Simulation summary

hybrid DFT (HSE06) predicts that Si replacing P (Si_P) in CdRb₄P₂ (R-3m) (site fraction 1/8) has an energy of substitution of 2.11 eV.
hybrid DFT (HSE06) predicts that neutral antisite Na on the Pb sublattice (Na_Pb) (site 1 of 2) in Pb₂NaKBr₆ (R3) (30-atom supercell) (remark: doubtful) has a total magnetization of the cell of 0.000 μ_B and a largest on-site spin moment of 0.000 μ_B.
SOGGA gives the BiAu₂BaSb(100) surface (P4/nmm) (4.9 Å slab) a WF of 3.31 eV.
DFT (PBEsol) gives Co₇Nb₂ (C2/m) a formation enthalpy of -0.14 eV/atom.
hybrid DFT (HSE06) gives P replacing S (P_S) in ZnSc₄S₂ (P2₁/m) (site fraction 1/8) a N(E) within ~0.4 eV of EF of 0.462 states/eV per atom.
DFT (r2SCAN) predicts that I replacing Te (I_Te) (next to 4 Cd) in ordered Mg₀.₂₅Cd₀.₇₅Te (Pmm2) (12.5% I-doped) has a lattice parameter a of 4.705 Å, a unit-cell edge length b of 9.310 Å, a cell parameter along the c axis of 6.603 Å, an average distance from the impurity site to the 4 nearest atoms of 3.077 Å and a per-atom volume change ΔV/V0 of 3.669 %.
MS-B86bl predicts that the (010) surface of Ti2CrCN2 (Immm) (8.3 Å film) (remark: doubtful: it includes the strain energy of another functional's geometry) has a surface formation energy of 1.37 J/m^2.
DFT (PBEsol) predicts that vanadium replacing Zr (12-fold site) in Zr₅Te₄ (I4/m) (site fraction 1/15) has a N(E) within ~0.4 eV of EF of 0.607 states/eV per atom.
DFT (r2SCAN) gives neutral H at an interstitial site (Hᵢ) in Ba₂In₂O₅ (barium indate) (Pmm2) (36-atom cell, chemical potentials of the pure elements) a formation energy E_f of -0.27 eV.
DFT (r2SCAN) gives the Al₂Pt₃(10-10) surface (P6₃/mmc) (9.3 Å slab) a WF of 4.58 eV.
DFT (PBEsol) predicts that Ru replacing Fe (Ru_Fe) in PtIr₂Fe (I-4m2) (site fraction 1/8) has an energy of substitution of 0.35 eV.
DFT (r2SCAN) gives a neutral O monovacancy (V_O) (site 1 of 8) in Ti₄La₃CaO₁₂ (Pm) (40-atom cell, chemical potentials of the pure elements) a formation energy E_f of 6.58 eV.
OFR2 predicts that the (001) surface of Ti5In6 (Immm) (13.2 Å film) (remark: doubtful: it includes the strain energy of another functional's geometry) has a surface formation energy of 1.42 J/m^2.
DFT (PBEsol) predicts that Ga₅RhSc (P4/mmm) has a N(E) within ~0.4 eV of EF of 0.303 states/eV per atom.
DFT (LDA) predicts that the (11-20) surface of NaIrS2 (P-3m1) (5.4 Å film) has a WF of 4.67 eV.
r2SCAN+rVV10 predicts that a 2D sheet of CoCl₃ (cobalt trichloride) (P-31m) (2L) has a mean nearest-neighbour (NN) spacing of 2.238 Å, a thickness d from the bottommost to the topmost atom of 8.301 Å and a mean layer spacing of 5.770 Å.
MS1 predicts that Cu₂MgSiS₄ (I-42m) has an electron effective mass m* of 0.27 m_0.
DFT (PBEsol) gives a (11-20) film of Mn2FeCo (about 7 Å thick, with Ni for the outermost Mn) (remark: doubtful) a N(E) within ~0.2 eV of EF of 1.311 states/eV per atom, an electron spin polarization in an energy window around EF of -12.89 % and a largest on-site spin moment of 2.976 μ_B.
DFT (LDA) gives the GaInAuCa(100) surface (C2/m) (10.4 Å slab) (remark: doubtful) a N(E) within ~0.2 eV of EF of 0.393 states/eV per atom.
SevenNet-0 (machine-learned potential) gives the neutral F self-interstitial (Fᵢ) in RePbF₆ (R-3) (32-atom cell, chemical potentials of the pure elements) a formation energy E_f of -2.94 eV.
PET-MAD-S 1.6 (machine-learned potential) predicts that Ga replacing Ta (Ga_Ta) in TaSi₂ (tantalum disilicide) (P3₁12) (site fraction 1/9) has an energy of substitution of 4.03 eV.
DFT (PBEsol) predicts that a neutral O monovacancy (V_O) (next to 2 Ge) in CoSr₂Ge₂O₇ (P-42₁m) (48-atom supercell) has a total magnetization of the cell of 12 μ_B and a largest on-site spin moment of 2.408 μ_B.
DFT (LDA) gives IrCs₄S₄ (C2/m) (remark: not the ground state; doubtful: it includes the strain energy of another functional's geometry) a formation enthalpy of -1.00 eV/atom.
hybrid DFT (HSE06) gives a neutral Nb monovacancy (V_Nb) (site 3 of 3) in Nb₃TaHf₃C₇ (Cm) (42-atom cell, chemical potentials of the pure elements) (remark: doubtful: it includes the strain energy of another functional's geometry) a formation energy E_f of 8.12 eV.
DFT (LDA) predicts that CrMo₃ (P4/mmm) has a mean carrier speed at the Fermi energy of 4.102 10⁵ m/s.
hybrid DFT (HSE06) predicts that the BiMnCsCl₆(11-20) surface (P312) (6.8 Å slab) has a largest on-site spin moment of 4.465 μ_B.
DFT (r2SCAN) gives AcLiSbH (P3m1) a computed max. energy gap near EF of 1.764 eV and a computed E_LUMO − E_HOMO of 1.764 eV.
PET-OMat-S (machine-learned potential) gives Ga₄InPN₃Sb (Cm) a Voigt–Reuss–Hill shear modulus of 51.79 GPa, a Hill Young's modulus EH of 131.0 GPa, a max. Γ phonon freq. (computed cell) of 551.3 1/cm, an enthalpy of mixing ΔH_mix from the Cm end members InGa₄P₄Sb and InGa₄N₄Sb of 63.11 meV/atom, a Poisson's ratio νH in the Hill approximation of 0.265 and a polycrystalline longitudinal elastic wave velocity vl of 5.308 km/s.
DFT (PBEsol) gives Mo₃W₂Nb (Cmmm) an elastic Debye temperature θD of 411.4 K.
MEAM (force field) predicts that the CuPt₂(0001) surface (P6₃/mmc) (13.2 Å slab) has a surface formation energy of 1.28 J/m^2.
AM05 gives Sb replacing Bi (Sb_Bi) in BiLi (P4/mmm) (site fraction 1/16) (remark: doubtful: it includes the strain energy of another functional's geometry) an energy of substitution of 0.00 eV.
hybrid DFT (HSE06) gives ordered Sn₀.₁₈₇₅Ge₀.₆₈₇₅Si₀.₁₂₅ (P3m1) a computed E_LUMO − E_HOMO of 0.040 eV.